1. triclinic SiGe3N4O2 [P1]: PBEsol avg. distance from Ge to its 4 NNs 1.816 angstrom
2. monoclinic GeSiN2O [Cm]: PBE avg. distance from Ge to its 4 NNs 1.837 angstrom
3. Ge3Si3N8 [Pm]: r2SCAN avg. distance from Ge to its 4 NNs 1.815 angstrom
4. monoclinic SnSi3Ge2C2 [Cm]: r2SCAN avg. distance from Ge to its 4 NNs 2.285 angstrom, avg. distance from C to its 4 NNs 2.050 angstrom
5. monoclinic GeC3Si12 [Pm]: PBEsol avg. distance from Ge to its 4 NNs 2.329 angstrom, avg. distance from C to its 4 NNs 2.040 angstrom
6. monoclinic GeSi5 [Pm]: PBEsol avg. distance from Ge to its 4 NNs 2.389 angstrom
7. monoclinic ordered Ge0.5Si0.5O2 [C2]: PBE avg. distance from Ge to its 4 NNs 1.755 angstrom
8. monoclinic HfGeSi4N8 [Pm]: PBE avg. distance from Ge to its 4 NNs 1.861 angstrom, avg. distance from Hf to its 4 NNs 1.995 angstrom